diamond-cubic Ge, complex formed by arsenic at a substitutional site and sulfur at a substitutional site, +1 charge state, lattice parameters fixed at experimental values by DFT-r2SCAN → Bader charge of Ge (mean over 3 atoms 2.9 Å from the defect's centre) 0.27 e, Bader charge of Ge (mean over 3 atoms 3.4 Å from the defect's centre) 0.11 e, Bader charge of Ge (mean over 5 atoms 4.0 Å from the defect's centre) 0.00 e, Bader charge of Ge (mean over 5 atoms 4.3 Å from the defect's centre) 0.01 e, Bader charge of Ge (mean over 3 atoms 4.8 Å from the defect's centre) 0.02 e
Ti2AlN (P63/mmc, #194), germanium-on-titanium substitution by DFT-r2SCAN → Bader charge of Ge -1.55 e, magnetic moment of Ge 0 μB, relaxation volume 4.2 Å³, shortest Ge-Al distance 2.50 Å, shortest Ge-N distance 2.81 Å, shortest Ge-Ti distance 3.04 Å
Si0.5Ge0.5(100)-2×1 with 1 ML of H (one on every dimer atom), surface Ge atom (bonded to 2 H and 2 Si; 0.1 Å above the adsorbate-free surface's top heavy atom) beside intact adsorbed NH, areal coverage of 0.82 per square nanometer by r²SCAN on r²SCAN+rVV10 geometries (remark: one random arrangement of the alloy; at best metastable, as a reacted form is lower; a bond of the surface opens) → Bader charge of Ge (ground state) 0.37 e, Bader charge of Ge (with the core hole, counting its charge) -0.06 e
extra Ge atom in organosilicate glass (SiCOH) with one methyl group to three Si, charge state 0, averaged over cells by DFT-r2SCAN (remark: the glass is a bond-switching model) → Bader charge of Ge (at the transition state of migration) 0.29 e, net spin moment (at the transition state of migration) 0.0 μB, distance from Ge to its nearest atom (at the transition state of migration) 1.71 Å, strain energy of the glass (at the transition state of migration) 1.13 eV
RuTi (Pm-3m, #221), germanium-on-titanium substitution by DFT-r2SCAN → Bader charge of Ge -0.02 e, magnetic moment of Ge 0 μB, relaxation volume -2.3 Å³, shortest Ge-Ru distance 2.66 Å, shortest Ge-Ti distance 3.03 Å
MoC (P-6m2, #187), germanium-on-molybdenum substitution by DFT-r2SCAN → Bader charge of Ge 0.96 e, magnetic moment of Ge 0 μB, relaxation volume 1.0 Å³, shortest Ge-C distance 2.28 Å, shortest Ge-Mo distance 2.79 Å
interstitial Ge in amorphous W4N, relaxed from the largest voids, site-averaged by DFT-r2SCAN (remark: a learned potential made the glass) → Bader charge of Ge (at rest) -0.35 e, Bader volume of Ge (at rest) 14.5 Å³, magnetic moment of Ge (at rest) 0 μB, distance from Ge to its nearest atom (at rest) 2.38 Å